α-quartz SiO2 [#154], O self-interstitial (O_i), charge +1, spin 1/2, about C1 symmetry, nucleus: O with 2 Si at 1.58 to 1.64 Å, 3.59 Å from the atom with the most spin | DD-PBE0 on HSE06 geometries | isotropic hyperfine parameter a for ¹⁷O: -1.02 MHz | oxygen-17 anisotropic hyperfine constant b, defined by A∥ = a + 2b: -3.24 MHz | e²qQ/h for ¹⁷O: -5.43 MHz | Voronoi spin population of the atom: 0.014 electrons
monoclinic ZrO2, Cu-for-Zr substitution (Cu_Zr), charge -2, spin 1/2, about C1 symmetry, nucleus: O with 1 Cu at 1.96 Å and 3 Zr at 2.13 to 2.25 Å, 1.96 Å from the atom with the most spin | r2SCAN on HSE06 geometries (remark: in a test radical the isotropic part was over 25% off the all-electron value) | isotropic hyperfine parameter a for ¹⁷O: -36.5 MHz | oxygen-17 anisotropic hyperfine constant b, defined by A∥ = a + 2b: -10.5 MHz
sapphire (Al2O3), Si-for-Al substitution (Si_Al), charge 0, spin 1/2, about C3 symmetry, nucleus: O with 4 Al at 1.86 to 1.98 Å, 4.15 Å from the atom with the most spin, mean of 3 alike | HSE06 (remark: this charge is never the stable one) | isotropic hyperfine parameter a for ¹⁷O: -6.75 MHz | oxygen-17 anisotropic hyperfine constant b, defined by A∥ = a + 2b: -0.48 MHz | e²qQ/h for ¹⁷O: 2.35 MHz | EFG asymmetry (V_xx − V_yy)/V_zz: 0.40 | Voronoi spin population of the atom: 0.003 electrons | s contribution to the site's PAW-sphere spin magnetisation: 0.001 electrons
monoclinic HfO2, Fe in an interstitial position (Fe_i), charge -1, spin 1/2, about C1 symmetry, nucleus: O with 4 Hf at 2.18 to 2.26 Å and 1 Fe at 2.20 Å, 2.2 Å from the atom with the most spin | HSE06 | isotropic hyperfine parameter a for ¹⁷O: -40.1 MHz | oxygen-17 anisotropic hyperfine constant b, defined by A∥ = a + 2b: -5.75 MHz | e²qQ/h for ¹⁷O: -1.12 MHz | EFG asymmetry (V_xx − V_yy)/V_zz: 0.59 | Voronoi spin population of the atom: 0.024 electrons | s contribution to the site's PAW-sphere spin magnetisation: 0.004 electrons
β-Ga2O3, Ga-site vacancy (V_Ga), charge +2, spin 3/2, on the Ga site with 4 O at a mean 1.84 Å, about C1 symmetry, nucleus: O with 1 O at 1.31 Å and 2 Ga at 2.01 to 2.22 Å, 5.48 Å from the atom with the most spin | HSE06 (remark: a lower, rearranged state exists; the state is in doubt; the ground state is unsure) | isotropic hyperfine parameter a for ¹⁷O: -12.1 MHz | oxygen-17 anisotropic hyperfine constant b, defined by A∥ = a + 2b: -20.9 MHz | e²qQ/h for ¹⁷O: -13.6 MHz | EFG asymmetry (V_xx − V_yy)/V_zz: 0.43 | Voronoi spin population of the atom: 0.346 electrons | s contribution to the site's PAW-sphere spin magnetisation: 0.006 electrons
wurtzite ZnO [P63mc], C on O's site, charge -1, spin 1/2, about C1 symmetry, nucleus: O with 4 Zn at 1.95 to 2.03 Å, 3.22 Å from the atom with the most spin | DD-PBE0 on HSE06 geometries | isotropic hyperfine parameter a for ¹⁷O: -15.9 MHz | oxygen-17 anisotropic hyperfine constant b, defined by A∥ = a + 2b: -4.37 MHz | e²qQ/h for ¹⁷O: 0.55 MHz | Voronoi spin population of the atom: 0.025 electrons